First-principles data

[rev-vdW-DF2] GeSb2Te4 (space group R3m), +2% biaxial strain in the (0001) plane: elastic strain energy = 5.381 meV atom⁻¹, average in-plane stress (σ_xx + σ_yy)/2 (tensile > 0) = 1.337 GPa
[GGA-PBEsol] CsKTa₂O₆ (space group Fm-3m) (remark: doubtful): direction-averaged hole mass m_h (harmonic mean) = 1.414 m₀
[GAM] Ga4N3Sb (space group Pm): heat of formation = 0.10 eV atom⁻¹
[r²SCAN+SOC] Al₅P₂AsBi₂ (space group C2) (remark: doubtful): average electron effective mass = 0.34 m₀
[r²SCAN+D3(BJ)] ZrTi2S3Se3 (space group P3m1): density ρ = 4.418 g/cc, nearest-neighbor distance averaged over all atoms = 2.510 Å, unit-cell parameter a = 3.567 Å, c-axis length = 17.74 Å, average nearest-neighbor distance at the 6-coordinate Ti site = 2.504 Å
[N12] RuAl₂ (space group I4/mmm), uniaxial strain ε = +0.75% along [001] (remark: without LO-TO splitting): highest Γ-point phonon frequency = 442 cm-1
[PET-OMAD-S (machine-learned potential)] Nb₂PtAl₃ (space group Cmmm), (001) biaxial strain, ε = -1%: volume per atom = 15.5 Å³/atom
[MACE-MPA-0 (machine-learned potential)] Sc₂GeSe (space group P6₃/mmc), in the unit cell of Sc₂GeTe: minimum optical phonon frequency ω_min at the Γ point (imaginary modes negative) = 58.31 cm-1
[HSE] KBiO₂ (space group C2/c), (010) biaxial strain, ε = +2%: calculated min. direct gap = 2.692 eV
[r²SCAN+SOC] Cs₅HBr₃F (space group Cm): volume per atom = 41.0 Å³/atom
[r²SCAN+rVV10] NiSiP (space group F-43m): volume per atom = 13.5 Å³/atom
[DFT-LDA] PbGe5 (space group P-4m2): DOS near E_F (about ±0.4 eV) = 0.143 states/eV per atom